Computed values

DFT-r2SCAN gives LaNbO4 (Cmc21) a heat of formation of -3.46 eV per atom.
MACE-MPA-0 (machine-learned potential) gives Fe3In (P63/mmc) a heat of formation of 0.15 eV per atom.
r2SCAN+D3(BJ) predicts that LiO6Si2Ti pyroxene has a highest spin moment of any atom of 0.721 μ_B.
DFT-HSE06 gives an Ag-for-Ni substitution in Ni2Ti3Zr2 (No. 12) (1 in 8) an average DOS within approximately ±0.4 eV of the Fermi level of 0.677 states/eV per atom.
rMS-RPBEl gives Ba3CaSr2 (No. 65) (remark: doubtful: it includes the strain energy of another functional's geometry) a heat of formation of 0.03 eV per atom.
DFT-HSE06 gives a neutral Al vacancy in a sheet of AlClS (36-atom cell, from the pure elements) (remark: doubtful: it includes the strain energy of another functional's geometry) an E_form of 6.86 eV.
DFT-HSE06 predicts that Ca2AuGa (Fm-3m) has an average DOS within approximately ±0.4 eV of the Fermi level of 0.483 states/eV per atom.
DFT-r2SCAN gives CoIr7Rh8Ti8 (No. 3) (remark: doubtful: the cells may be in different spin or electronic states, so their differences needn't come from the stated change) a ΔH_mix relative to TiIrRh (P2/c) and TiCoRh (P2/c) of 7.605 meV per atom.
SevenNet-l3i5 (machine-learned potential) gives NaRhS2 (P-3m1) a V/N of 18.2 Å3/atom.
PET-OMat-S (machine-learned potential) gives Hf8In3GaC4 (Imm2) a V/N of 17.5 Å3/atom.
DFT-PBEsol predicts that I4In2RbTl (No. 10) has a polycrystalline shear modulus in the Voigt-Reuss-Hill approximation of 6.35 GPa, an aggregate Young's modulus Y (VRH) of 16.85 GPa, an isotropic Poisson ratio (VRH) of 0.326, a polycrystalline P-wave velocity of 2.203 km/s, a transverse elastic wave velocity in the polycrystal of 1.120 km/s and a θD from elastic constants of 107.4 K.
DFT-r2SCAN gives a (0 1 0) slab of Ge3Sn2Te5 (No. 8) (8.5 Å film) (remark: doubtful: it includes the strain energy of another functional's geometry) a surface formation energy of 0.21 J/m2.
r2SCAN+SOC gives a Ta-for-Ti substitution in Ge6MoTi2 (No. 21) (1 in 8) (remark: doubtful: it includes the strain energy of another functional's geometry) a substitution energy of 0.67 eV.
DFT-HSE06 predicts that Tl2PdClBr3 (Amm2) has a calculated minimum direct energy gap of 2.532 eV.
DFT-HSE06 predicts that a neutral Pb vacancy (site 4 of 4) in Pb4Se4SnTe (No. 8) (30-atom cell, from the pure elements) (remark: doubtful: it includes the strain energy of another functional's geometry) has an E_form of 1.89 eV.
DFT-PBEsol gives CuHg2InSe4 (No. 8) a calculated energy gap between occupied and unoccupied states of 0.000 eV.